the gas-phase reaction Co(allyl)(CO)3 → Co(CO)3 + allyl by PBE0-D3(BJ) => shortest Co-C bond to the ligand that leaves, measured in the reactant before dissociation 1.987 Å, longest cobalt-carbon distance to the departing ligand in the reactant 2.070 Å, total Mayer-Wiberg bond order to the leaving ligand 1.12, net Bader charge on the leaving group in the reactant -0.12 e, D_e to unrelaxed fragments 325 kJ/mol
the gas-phase reaction Co(acac)(C2H4)2 → Co(acac)(C2H4) + C2H4, acac: acetylacetonato by PBE0-D3(BJ) (remark: a ground state's spin is unsure) => shortest Co-C bond to the ligand that leaves, measured in the reactant before dissociation 2.059 Å, longest cobalt-carbon distance to the departing ligand in the reactant 2.153 Å, total Mayer-Wiberg bond order to the leaving ligand 0.71, net Bader charge on the leaving group in the reactant -0.13 e, D_e to unrelaxed fragments 126 kJ/mol
gas-phase reaction Co(iPrCp)2 → Co(iPrCp) + iPrCp by PBE0-D3(BJ) (remark: a ground state's spin is unsure) => shortest Co-C bond to the ligand that leaves, measured in the reactant before dissociation 2.073 Å, longest cobalt-carbon distance to the departing ligand in the reactant 2.134 Å, total Mayer-Wiberg bond order to the leaving ligand 1.22, net Bader charge on the leaving group in the reactant -0.37 e, D_e to unrelaxed fragments 385 kJ/mol